Simulation summary

Task: estimate the HSE06 on r²SCAN geometries result for an In atom (neighbours O at 2.08, 2.13, 2.22 and 2.22 Å; H at 1.84 Å; nearest metal Zn at 2.97 Å; 1.84 Å from the defect) at an O vacancy holding one H (charge +1; as H on metal; the missing O was bonded to 4 In; nearest metals In at 2.0 Å, In at 2.2 Å, In at 2.8 Å, In at 3.0 Å and In at 3.6 Å) in indium zinc oxide (amorphous, 5 In per 1 Zn) (remark: such values missed their lab check, which had only other elements; a learned potential made the glass).
Answer: ¹¹⁵In C_Q -162 MHz and EFG tensor asymmetry 0.48

Task: estimate the LAK on r²SCAN geometries result for an In atom (bonded to 5 O; to 6 O without the defect; 2.45 Å from the defect) at an O vacancy (charge +2; the missing O was bonded to 2 In, 1 Ga and 1 Zn; nearest metals In at 2.4 Å, In at 2.5 Å, Zn at 2.6 Å, Ga at 2.8 Å and Zn at 2.9 Å) in amorphous InGaZnO_x (In/Ga/Zn molar ratio 2/1/3) (remark: such values missed their lab check, which had only other elements; a learned potential made the glass).
Answer: ¹¹⁵In C_Q -183 MHz